DFT results

compound; system; theory; remark; common logarithm of the net per-site reaction rate in s⁻¹ at 150 °C, competition from other reactions ignored; common logarithm of the net per-site reaction rate in s⁻¹ at 250 °C, competition from other reactions ignored; common logarithm of the net per-site reaction rate in s⁻¹ at 350 °C, competition from other reactions ignored
a-SiO₂ (4.1 OH/nm²); "reaction O-H* + Ru(EtCp)(dmpd) → O-Ru(EtCp)* + Hdmpd (Ru(EtCp)(dmpd) = (2,4-dimethylpentadienyl)(ethylcyclopentadienyl)ruthenium) at a full inhibitor layer of butylphosphonic acid (bound by BuPO3H2 + OH* → PC4H10O3* + H2O; 3.4 per nm²), less one molecule per cell,, cell footprint 1.45 nm², gas pressure set to 10 Pa"; transition-state theory on rev-vdW-DF2//r2SCAN+rVV10; "not checked against measurements; an unconfirmed saddle; one patch of a glass that a learned potential made; the slab has a lower form; with estimated vibrations"; -13.4; -11.1; -9.6